1. monoclinic CClO2Rb (C2/m, monoclinic), gap: G0W0: the Bethe-Salpeter equation (on r²SCAN's bands) binding energy of the lowest singlet exciton by the Bethe-Salpeter equation 1.934 eV, height of the first bright exciton above the lowest singlet 493 meV, separation of the lowest singlet from the first that isn't dark 346 meV, total oscillator strength of the first bright exciton 0.67 per nm³, best-polarised oscillator strength of the first bright exciton 2.0 per nm³, height of the lowest singlet exciton above the lowest triplet 1207.4 meV
2. monoclinic BiBr3 (bismuth bromide) (C2/m, monoclinic): the Bethe-Salpeter equation (on r²SCAN's bands) binding energy of the lowest singlet exciton by the Bethe-Salpeter equation 0.440 eV, height of the lowest singlet exciton above the lowest triplet 258.5 meV
3. SiAsCl2 (C2/m): the Bethe-Salpeter equation (on r²SCAN's bands) binding energy of the lowest singlet exciton by the Bethe-Salpeter equation 0.730 eV, height of the first bright exciton above the lowest singlet 327 meV, total oscillator strength of the first bright exciton 0.21 per nm³, best-polarised oscillator strength of the first bright exciton 0.6 per nm³
4. tetragonal CsKO (P4/nmm, tetragonal): the Bethe-Salpeter equation (on r²SCAN's bands) binding energy of the lowest singlet exciton by the Bethe-Salpeter equation 0.566 eV, height of the first bright exciton above the lowest singlet 0.000 meV, separation of the lowest singlet from the first that isn't dark 0.000 meV, total oscillator strength of the first bright exciton 0.19 per nm³, best-polarised oscillator strength of the first bright exciton 0.3 per nm³, height of the lowest singlet exciton above the lowest triplet 13.5 meV
5. monoclinic AsCsS2 (C2/m, monoclinic): the Bethe-Salpeter equation (on r²SCAN's bands) binding energy of the lowest singlet exciton by the Bethe-Salpeter equation 0.590 eV, height of the lowest singlet exciton above the lowest triplet 289.1 meV
6. cubic Cs2H6Pt (Fm-3m, cubic): the Bethe-Salpeter equation (on r²SCAN's bands) binding energy of the lowest singlet exciton by the Bethe-Salpeter equation 1.302 eV, height of the first bright exciton above the lowest singlet 406 meV, total oscillator strength of the first bright exciton 4.81 per nm³, height of the lowest singlet exciton above the lowest triplet 690.6 meV
7. monoclinic H2ORb2 (Cm, monoclinic): the Bethe-Salpeter equation (on r²SCAN's bands) binding energy of the lowest singlet exciton by the Bethe-Salpeter equation 1.239 eV, height of the first bright exciton above the lowest singlet 0.000 meV, separation of the lowest singlet from the first that isn't dark 0.000 meV, total oscillator strength of the first bright exciton 2.07 per nm³, best-polarised oscillator strength of the first bright exciton 6.2 per nm³, height of the lowest singlet exciton above the lowest triplet 462.4 meV
8. monoclinic ordered BaGe0.5Si0.5O3 (Cm, monoclinic): the Bethe-Salpeter equation (on r²SCAN's bands) binding energy of the lowest singlet exciton by the Bethe-Salpeter equation 0.715 eV, height of the first bright exciton above the lowest singlet 0.000 meV, total oscillator strength of the first bright exciton 0.46 per nm³, height of the lowest singlet exciton above the lowest triplet 170.3 meV
9. HgF2 (Fm-3m): the Bethe-Salpeter equation (on r²SCAN's bands) binding energy of the lowest singlet exciton by the Bethe-Salpeter equation 0.390 eV, height of the lowest singlet exciton above the lowest triplet 59.2 meV
10. cristobalite-type boron phosphate, gap: G0W0: the Bethe-Salpeter equation (on r²SCAN's bands) binding energy of the lowest singlet exciton by the Bethe-Salpeter equation 1.356 eV, height of the first bright exciton above the lowest singlet 627 meV, total oscillator strength of the first bright exciton 0.13 per nm³, best-polarised oscillator strength of the first bright exciton 0.4 per nm³, height of the lowest singlet exciton above the lowest triplet 421.2 meV
11. Tl6ZrSi2F18 (P-31m): the Bethe-Salpeter equation (on r²SCAN's bands) binding energy of the lowest singlet exciton by the Bethe-Salpeter equation 0.951 eV, total oscillator strength of the first bright exciton 1.56 per nm³, best-polarised oscillator strength of the first bright exciton 4.7 per nm³, height of the lowest singlet exciton above the lowest triplet 1056.2 meV
12. orthorhombic FH2HgN (Pmma, orthorhombic): the Bethe-Salpeter equation (on r²SCAN's bands) binding energy of the lowest singlet exciton by the Bethe-Salpeter equation 0.700 eV, height of the first bright exciton above the lowest singlet 462 meV, height of the lowest singlet exciton above the lowest triplet 178.0 meV